DFT results

perovskite phase of CaHfO<sub>3</sub>, (110) film, +2% biaxial epitaxial strain, Pnma
functional: r2SCAN+rVV10
remark: not checked against measurements
theoretical bandgap: 5.10 eV